Simulation summary

Q: What does r²SCAN give for the (101) surface of NiMoB$_2$ [#62] (no spin)?
A: The work function is 4.6 eV.

Q: What does r2SCAN+rVV10 give for cobalt oxyhydroxide (CoO(OH)) [#62]?
A: The modulus of elasticity in shear is 62 GPa and the tensile modulus is 162 GPa.